BaCdPF in P4/nmm / HSE06 with spin-orbit coupling where it matters, at 300 K / valence-band DOS effective mass m_d* from HSE06 1.61 m0